First-principles data

We ran HSE06-D3(BJ)//r2SCAN+rVV10 on the reaction O-H* + MoO2Cl2 → O-MoO2Cl* + HCl at a full inhibitor layer of benzotriazole (bound by benzotriazole + OH* → C6H4N3* + H2O; 3.6 per nm²), less one molecule per cell, on amorphous Al2O3 with 7.2 OH per nm² (1.11 nm² cell) (remark: not checked against measurements; one patch of a glass that a learned potential made; the slab has a lower form) and found that its transition-state energy (relative to the separated reactants) is -0.42 eV, its activation barrier (from the adsorbed state) is 0.97 eV, its reaction energy (from the separated reactants to the adsorbed products) is -0.63 eV and its reaction energy (from the separated reactants to the separated products) is -0.43 eV. When the reaction MoCl5 → MoCl4* + Cl* at a full inhibitor layer of 1,2,4-triazole (bound by triazole → C2H3N3*; 2.7 per nm²), less one molecule per cell, on clean tungsten (110) surface (1.48 nm² cell) is calculated with optB88-vdW//r2SCAN+rVV10 (remark: not checked against measurements), the transition-state energy (relative to the separated reactants) is -5.94 eV, the activation barrier (from the adsorbed state) is 0.18 eV, the shift of the transition-state energy by the inhibitor (inhibited less uninhibited surface, each at its best site) is 0.06 eV and the reaction energy (from the separated reactants to the adsorbed products) is -5.98 eV. When the reaction Mo(CO)6 → MoC6O6(NH2)* (in which the surface's Si-N bond parts, with what it took from the surface in brackets) at a full inhibitor layer of butylamine (bound by BuNH2 → C4H11N*; 1.7 per nm²), less one molecule per cell, on amorphous Si3N4 with surface densities of 4.3 NH2 and 4.3 NH per nm² (1.16 nm² cell) is calculated with optB88-vdW//r2SCAN+rVV10 (remark: not checked against measurements; its edge-sharing tetrahedra may be unusually reactive; one patch of a glass that a learned potential made; the slab has a lower form), the transition-state energy (relative to the separated reactants) is 0.44 eV, the activation barrier (from the adsorbed state) is 1.21 eV, the shift of the transition-state energy by the inhibitor (inhibited less uninhibited surface, each at its best site) is -0.46 eV and the reaction energy (from the separated reactants to the adsorbed products) is -0.91 eV. When the reaction O-H* + MoO2Cl2 → O-MoO2Cl* + HCl at a full inhibitor layer of butylphosphonic acid (bound by BuPO3H2 + OH* → PC4H10O3* + H2O; 3.4 per nm²) on amorphous SiO2 surface with an OH density of 4.1 nm⁻² (1.45 nm² cell) is calculated with r2SCAN+rVV10 (remark: not checked against measurements; an unconfirmed saddle; one patch of a glass that a learned potential made; the slab has a lower form), the transition-state energy (relative to the separated reactants) is 1.23 eV and the activation barrier (from the adsorbed state) is 2.10 eV. When the reaction Si-Si + HF → Si-F + H-Si of one molecule with one Si-Si bond in SiOₓ (amorphous, x = 1.5, cell formula Si44O66) (at one 2.33 Å bond picked for a low transition state, with the attacked Si bonded to 2 O and 2 Si, and the leaving Si to 2 O and 2 Si at angles of 101°, 111° and 122° to the bond) is calculated with r2SCAN on r2SCAN+rVV10 geometries (remark: barely checked against measurements; the glass is a bond-switching model; probably about 0.2 eV too low, to judge by coupled cluster on molecules; the highest of 2 saddles), the transition-state energy (relative to the free gas and the empty glass) is 0.68 eV and the activation barrier (from the molecule's lowest state beside the bond) is 0.98 eV. We ran r2SCAN+rVV10 on the reaction HfCp(NMe2)3 → Hf(C5H5)(NMe2)2* + NMe2* (HfCp(NMe2)3 = (cyclopentadienyl)tris(dimethylamido)hafnium) at a full inhibitor layer of pivalic acid (bound by tBuCOOH → C5H9O2* + ½ H2; 3.4 per nm²) on clean copper (111) surface (1.48 nm² cell) (remark: not checked against measurements; a structure isn't fully relaxed; from a constrained structure, not a true saddle; the inhibitors move aside, over an unknown barrier) and found that its transition-state energy (relative to the separated reactants) is 3.11 eV, its activation barrier (from the adsorbed state) is 3.73 eV and its shift of the transition-state energy by the inhibitor (inhibited less uninhibited surface, each at its best site) is 3.88 eV. We ran rev-vdW-DF2 on r2SCAN+rVV10 geometries on the reaction Si-N + H2S → Si-SH + H-N of one molecule with one Si-N bond in non-crystalline SiCN hydrogenated to 39 at.% H (cell formula Si36N22C28H54) (at one 1.73 Å bond picked as typical, with the attacked Si bonded to 2 N and 2 C, and the leaving N to 1 H and 2 Si at angles of 121° and 123° to the bond) (remark: barely checked against measurements; the glass is a bond-switching model; probably about 0.2 eV too low, to judge by coupled cluster on molecules; the attacked bond doesn't fully break) and found that its transition-state energy (relative to the free gas and the empty glass) is 1.49 eV and its activation barrier (from the molecule's lowest state beside the bond) is 1.76 eV. We ran r2SCAN+rVV10 on the reaction Si-O + HF → Si-F + H-O of one molecule with one Si-O bond in vitreous Hf2Si2O5N2 (mean over 2 typical bonds) (remark: barely checked against measurements; a learned potential made the glass; probably about 0.2 eV too low, to judge by coupled cluster on molecules; the search is unsure in glasses with a metal; many such bonds gave no path; the molecule may have easier ways to react; at some sites the attacked bond doesn't fully break; at some sites a higher saddle may lie on the way) and found that its transition-state energy (relative to the free gas and the empty glass) is 0.64 eV. When the reaction Mo(NtBu)2(NMe2)2 → Mo(NtBu)2(NMe2)* + NMe2* (Mo(NtBu)2(NMe2)2 = bis(tert-butylimido)bis(dimethylamido)molybdenum) at a full inhibitor layer of pyridine (bound by pyridine → C5H4N* + ½ H2; 4.6 per nm²) on clean molybdenum (110) surface (1.54 nm² cell) is calculated with r2SCAN+rVV10 (remark: not checked against measurements; from a constrained structure, not a true saddle), the transition-state energy (relative to the separated reactants) is 3.82 eV, the activation barrier (from the adsorbed state) is 4.61 eV and the shift of the transition-state energy by the inhibitor (inhibited less uninhibited surface, each at its best site) is 8.48 eV. We ran rev-vdW-DF2 on r2SCAN+rVV10 geometries on the reaction B-N + H2O → B-OH + H-N of one molecule with one B-N bond in non-crystalline SiBCN with 8 atom % H (represented by Si28B24N54C8H10) (at one 1.51 Å bond picked as typical, with the attacked B bonded to 2 N and 1 C, and the leaving N to 1 B and 2 Si at angles of 124° and 140° to the bond) (remark: barely checked against measurements; the glass is a bond-switching model; this glass's gap and easiest reactions may be those of defects; probably about 0.2 eV too low, to judge by coupled cluster on molecules) and found that its transition-state energy (relative to the free gas and the empty glass) is 1.02 eV and its activation barrier (from the molecule's lowest state beside the bond) is 1.49 eV. We ran HSE06-D3(BJ)//r2SCAN+rVV10 on the reaction O-H* + MoCl5 → O-MoCl4* + HCl at a full inhibitor layer of ethanol (bound by EtOH + OH* → C2H5O* + H2O; 3.4 per nm²), less one molecule per cell, on amorphous MoO3 slab with a surface OH density of 4.1 per nm², modeling the native oxide on molybdenum (1.46 nm² cell) (remark: not checked against measurements; a structure isn't fully relaxed; from a constrained structure, not a true saddle; its electronic state is in doubt; one patch of a glass that a learned potential made; the top may be a constrained point on the way into the layer) and found that its transition-state energy (relative to the separated reactants) is -0.70 eV, its activation barrier (from the adsorbed state) is 0.63 eV and its shift of the transition-state energy by the inhibitor (inhibited less uninhibited surface, each at its best site) is -0.58 eV. We ran r2SCAN+rVV10 on the reaction O-H* + AlMe2(OiPr) → O-AlMe(OiPr)* + CH4 (AlMe2(OiPr) = isopropoxodimethylaluminium) on TiN(111) + 1 ML O (next-layer N sites) + 1/3 ML H (on O) (0.93 nm² cell) (remark: this method missed its lab check on barriers) and found that its transition-state energy (relative to the separated reactants) is -1.98 eV. We ran HSE06-D3(BJ)//r2SCAN+rVV10 on the reaction Ru(tmm)(CO)3 → C7H5O3Ru* + H* (by C-H scission; Ru(tmm)(CO)3 = tricarbonyl(trimethylenemethane)ruthenium) at a full inhibitor layer of acetic acid (bound by AcOH + OH* → C2H3O2* + H2O; 5.7 per nm²) on wz-CoO(0001) with 5.7 bridging OH nm⁻², as a model of the native oxide on cobalt (1.40 nm² cell) (remark: not checked against measurements; from a constrained structure, not a true saddle) and found that its transition-state energy (relative to the separated reactants) is 3.16 eV, its activation barrier (from the adsorbed state) is 3.58 eV and its shift of the transition-state energy by the inhibitor (inhibited less uninhibited surface, each at its best site) is 2.89 eV. When the reaction [C2H3O2]* + Ru(tmm)(CO)3 → [C2H3O2]Ru(tmm)(CO)2* + CO (Ru(tmm)(CO)3 = tricarbonyl(trimethylenemethane)ruthenium) at a full inhibitor layer of acetic acid (bound by AcOH → C2H3O2* + ½ H2; 7.6 per nm²) on clean ruthenium (0001) surface (1.57 nm² cell) is calculated with optB88-vdW//r2SCAN+rVV10 (remark: not checked against measurements; an unconfirmed saddle), the transition-state energy (relative to the separated reactants) is 1.78 eV and the activation barrier (from the adsorbed state) is 2.26 eV. We ran PBE0-D3(BJ) on r2SCAN+rVV10 geometries on the reaction Si-Si + H2O → Si-OH + H-Si of one molecule with one Si-Si bond in SiOₓ (amorphous, x = 1.75, cell formula Si40O70) (at one 2.29 Å bond picked for a low transition state and as typical, with the attacked Si bonded to 3 O and 1 Si, and the leaving Si to 3 O and 1 Si at angles of 100°, 109° and 120° to the bond) (remark: barely checked against measurements; the glass is a bond-switching model; other bonds change too; probably about 0.2 eV too low, to judge by coupled cluster on molecules) and found that its transition-state energy (relative to the free gas and the empty glass) is 1.88 eV and its activation barrier (from the molecule's lowest state beside the bond) is 1.58 eV. When the reaction O-H* + MoO2Cl2 → O-MoO2Cl* + HCl at a full inhibitor layer of butylphosphonic acid (bound by BuPO3H2 + OH* → PC4H10O3* + H2O; 3.4 per nm²), less one molecule per cell, on amorphous TiO2 surface with an OH density of 4.1 nm⁻² (1.46 nm² cell) is calculated with r2SCAN+rVV10 (remark: not checked against measurements; a lower path may exist; an unconfirmed saddle; one patch of a glass that a learned potential made; the reference layer relaxed to a lower form), the transition-state energy (relative to the separated reactants) is 0.42 eV, the activation barrier (from the adsorbed state) is 1.30 eV and the shift of the transition-state energy by the inhibitor (inhibited less uninhibited surface, each at its best site) is 1.29 eV. When the reaction Si-H* + Hf(NMe2)4 → Si-NMe2* + HfH(NMe2)3 (Hf(NMe2)4 = tetrakis(dimethylamido)hafnium) at a full inhibitor layer of butylphosphonic acid (bound by BuPO3H2 + H* → PC4H10O3* + H2; 5.1 per nm²), less one molecule per cell, on H-capped silicon (100)-(2×1) surface, one H on each atom of the dimers (1.18 nm² cell) is calculated with HSE06-D3(BJ)//r2SCAN+rVV10 (remark: not checked against measurements; a structure isn't fully relaxed; a surface atom is drawn up, over an unknown barrier; from a constrained structure, not a true saddle; other bonds change too), the transition-state energy (relative to the separated reactants) is 4.13 eV and the activation barrier (from the adsorbed state) is 4.83 eV. When the reaction O-H* + HfCp2Me2 → O-Hf(C5H5)Me2* + CpH (HfCp2Me2 = bis(cyclopentadienyl)dimethylhafnium) at a full inhibitor layer of bis(dimethylamino)dimethylsilane (bound by SiMe2(NMe2)2 + H* → SiC4H12N* + C2H7N; 1.7 per nm²) on amorphous HfO2 surface with an OH density of 6.7 nm⁻² (1.19 nm² cell) is calculated with r2SCAN+rVV10 (remark: not checked against measurements; from a constrained structure, not a true saddle; includes a rearrangement of the surface; one patch of a glass that a learned potential made; the true top may be higher), the transition-state energy (relative to the separated reactants) is 1.84 eV, the activation barrier (from the adsorbed state) is 2.46 eV and the shift of the transition-state energy by the inhibitor (inhibited less uninhibited surface, each at its best site) is 1.87 eV. When the reaction Zr-O + H2O → Zr-OH + H-O of one molecule with one Zr-O bond in amorphous ZrO2 (at one 2.05 Å bond picked as typical, with the attacked Zr bonded to 7 O, and the leaving O to 3 Zr at angles of 98° and 140° to the bond) is calculated with PBE0-D3(BJ) on r2SCAN+rVV10 geometries (remark: barely checked against measurements; a learned potential made the glass; other bonds change too; probably about 0.2 eV too low, to judge by coupled cluster on molecules; the search is unsure in glasses with a metal; the attacked bond doesn't fully break), the transition-state energy (relative to the free gas and the empty glass) is 1.66 eV and the activation barrier (from the molecule's lowest state beside the bond) is 0.15 eV. We ran r2SCAN+rVV10 on the reaction O-H* + Ru(EtCp)2 → O-Ru(EtCp)* + EtCpH (Ru(EtCp)2 = bis(ethylcyclopentadienyl)ruthenium) at a full inhibitor layer of butanethiol (bound by BuSH + OH* → C4H9S* + H2O; 3.1 per nm²) on amorphous Ta2O5 surface with an OH density of 4.7 nm⁻² (1.27 nm² cell) (remark: not checked against measurements; from a constrained structure, not a true saddle; one patch of a glass that a learned potential made; the slab has a lower form) and found that its transition-state energy (relative to the separated reactants) is 0.67 eV, its activation barrier (from the adsorbed state) is 1.51 eV and its shift of the transition-state energy by the inhibitor (inhibited less uninhibited surface, each at its best site) is 0.53 eV. When the reaction PH3(g) → PH2* + H* (dissociative adsorption; PH2 goes to the Ge atom and H to the P atom) at the two atoms of one dimer (bare Ge and bare P) on clean Ge(001)-2x1 (2.56 nm² cell) is calculated with RPBE//r2SCAN+rVV10 (remark: r2SCAN+rVV10 missed its lab check on barriers), the transition-state energy (relative to the separated reactants) is 0.44 eV and the reverse barrier is 1.23 eV. When the reaction Ru(EtCp)2 → Ru(EtCp)* + EtCp* (Ru(EtCp)2 = bis(ethylcyclopentadienyl)ruthenium) on bare Co(0001) (0.84 nm² cell) is calculated with rev-vdW-DF2//r2SCAN+rVV10 (remark: r2SCAN+rVV10 missed its lab check on barriers; a higher saddle may lie on the way; crowded by its periodic images), the transition-state energy (relative to the separated reactants) is -0.39 eV. When the reaction Ru(EtCp)2 → C14H17Ru* + H* (by C-H scission, and then H2O leaves to the gas; Ru(EtCp)2 = bis(ethylcyclopentadienyl)ruthenium) at a full inhibitor layer of bis(dimethylamino)dimethylsilane (bound by SiMe2(NMe2)2 + H* → SiC4H12N* + C2H7N; 1.4 per nm²) on Cu2O(100) model of the Cu native oxide, with 5.6 bridging OH sites per nm² (1.43 nm² cell) is calculated with r2SCAN+rVV10 (remark: not checked against measurements), the transition-state energy (relative to the separated reactants) is 0.71 eV, the activation barrier (from the adsorbed state) is 1.58 eV, the shift of the transition-state energy by the inhibitor (inhibited less uninhibited surface, each at its best site) is 0.20 eV, the reaction energy (from the separated reactants to the adsorbed products) is 0.39 eV and the reaction energy (from the separated reactants to the separated products) is 1.11 eV.